Computed values

| Formula | Space group | System | Theory | Remark | Result |
|---|---|---|---|---|---|
| monoclinic YI3O9 | P21/c | - | revPBE0 | - | calculated smallest direct gap 5.282 eV |
| tetragonal Rb2CaMgSb2 | P-4m2 | - | evGW0@r²SCAN | - | calculated smallest direct gap 2.267 eV |
| Ba2SrZr2TiO9 | P-3m1 | - | AM05 | - | calculated smallest direct gap 2.744 eV |
| orthorhombic MgHg4SeTe4 | Imm2 | - | LDA | doubtful: the gap is so narrow that the bands may be crossed or inverted | calculated smallest direct gap 0.091 eV |
| monoclinic ordered Sc2Te0.5Se2.5 | C2 | +3.6% axial strain along [100] at fixed cross-section | HSE06 | - | calculated smallest direct gap 1.917 eV; hole mass (harmonic mean over directions) 0.365 m_e; energy relative to the unstrained cell 9.922 meV/atom; uniaxial stress, positive in tension 3.507 GPa |
| monoclinic BiSeCl | P21/m | - | HSE06+D3 | - | calculated smallest direct gap 2.316 eV; median energy of the optical transitions 5.287 eV |
| tetragonal MgCu2F12 | P-4m2 | at a pressure of 1 GPa | r²SCAN+D3(BJ) | - | calculated smallest direct gap 0.456 eV |
| orthorhombic ordered ZnSe0.125Te0.875 | Pmm2 | - | TPSSh | - | calculated smallest direct gap 1.805 eV; median energy of the optical transitions 5.234 eV |